Calculations on TaCr₂ (Fd-3m) with PBEsol+SOC yield a Δ_SC of 1.3 meV, a relative spread of the superconducting gap of 31 %, a London magnetic penetration depth of 71 nm, a superconducting coherence length of 22 nm, a renormalized Sommerfeld coefficient γ_0(1 + λ_ep) of 15 mJ/(K² mol of formula units) and a sum of the spin-up and spin-down DOS at the Fermi energy of 1.20 per eV per atom.

With r²SCAN, we obtain for Y3HfN4 (Cmmm) a Δ_SC of 0.015 meV, a London magnetic penetration depth of 46 nm, a superconducting coherence length of 9400 nm, a renormalized Sommerfeld coefficient γ_0(1 + λ_ep) of 3.6 mJ/(K² mol of formula units), a sum of the spin-up and spin-down DOS at the Fermi energy of 0.15 per eV per atom and an ω_p of 4.9 eV.